First-principles data

- the gas-phase dissociation AuMe2(PMe3) → AuMe(PMe3) + CH3: ωB97M-V//ωB97X-D3(BJ) (remark: not checked against measurements) bond dissociation energy at 0 K 0.21 eV
- amorphous SiO2 with 4.1 OH/nm², reaction C8H11O3Si* + H* → C8H12O3Si at a full inhibitor layer of trimethoxy(phenyl)silane (bound by SiPh(OMe)3 + H* → SiC8H11O2* + CH4O; 2.1 per nm²), lateral cell area: 1.45 nm²: optB88-vdW//r2SCAN+rVV10 (remark: r2SCAN+rVV10 missed its lab check on layers' densities and losses; one patch of a glass that a learned potential made; the reference surface relaxed to a lower form; the slab has a lower form) activation barrier 1.64 eV, reaction energy (to the adsorbed products) 1.62 eV, reaction energy (to the separated products) 3.08 eV, desorption energy of the gaseous product 1.46 eV
- alpha-GeTe, Ar_{i}, best-case growth conditions for incorporation, μ_Ar = 0 eV with the elemental standard state as zero: r2SCAN+rVV10 with HSE06 band edges (remark: a lower state may be missing; the defect may not keep this charge in a larger cell; not checked against measurements) formation energy with Fermi level at valence band top (charge +1) 3.05 eV
- reaction CO* → C* + O* on Ni/Si-terminated NiSi(010) (axes b < a < c): RPBE//rev-vdW-DF2 (remark: not checked against measurements) reaction energy (each species adsorbed separately) -0.62 eV
- hydroxylated m-HfO2(-111) (2.3 terminal OH and 2.3 μ-OH per nm²), band of the symmetric C-H stretch of CH3 bonded to Si (the lower in wavenumber of 2 such; one mode per cell) at the reacting site after the step O-H* + SiMe2(NMe2)2 → O-SiMe2(NMe2)* + HNMe2, lateral cell size 1.3 nm²: rev-vdW-DF2 (remark: such values missed their lab check in r2SCAN+rVV10; the product may have lower forms) harmonic wavenumber 2901 cm-1
- PH2 adsorbed on the Si-terminated CoSi2(111) surface: RPBE//rev-vdW-DF2 (remark: the same calculation in rev-vdW-DF2 missed its lab check) formation energy (against PH3(g) and H2(g)) -0.59 eV
- a 4-atom Re cluster on W(110), unreacted with the surface: RPBE (remark: the same calculation in r2SCAN+rVV10 missed its lab check) energy of the heaped or upright form less the flat-lying form 2.08 eV
- RuAl in Pm-3m, (201) surface, unreconstructed, vicinal to Al-ended (100), second lowest-energy edge termination in PBEsol at midway chemical potentials, whose least coordinated atom is Al with 8 neighbours, with 0.5 fewer Al atoms per period than the crystal and its terraces would have: LDA on rescaled PBEsol geometries (remark: not checked against measurements) surface energy (chemical potentials midway between the pure elements' limits) 2.25 J/m2
- rock salt Zn0.67Mg0.33O with uncompensated vacancies on 2.08% of the O sites, fully relaxed, single Zn32Mg16O47 SQS: HSE06 on r2SCAN+rVV10 geometries (remark: the same calculation in r2SCAN+rVV10 missed its lab check) energy relative to the wurtzite phase 125.5 meV per formula unit
- Si adatom on Ni-terminated δ-Ni2Si(100), unreconstructed surface, lowest-energy termination: r2SCAN (remark: not checked against measurements) effective formation energy (against the bulk, stoichiometric crystal at 300 °C) 0.57 eV
- amorphous Al2O3 with 7.2 F atoms/nm², surface F atom (bonded to 2 Al; 1.3 Å below the surface's top heavy atom; one of 2 alike): PBEsol ΔSCF on r2SCAN+rVV10 geometries (remark: its lab check passed, but had no case like this; one small patch, and a learned potential made the glass; the surface is metastable, as it has a lower form) core-level F 1s binding energy (from the vacuum level, calibrated to one measured line) 693.23 eV
- atomic H adsorbed on fluorinated rutile SnO2(110), with 4.7 terminal F and 4.7 bridging F per nm², 0.78 adsorbates per nm²: r2SCAN+rVV10 (remark: a self-trapped state could be lower; the gap nearly closes, so it's sensitive to the cell and method) net Bader charge on the adsorbate 0.73 e, vacuum level shift on adsorption -1.08 eV, magnitude of the adsorbate's Hirshfeld spin moment 0.00 μB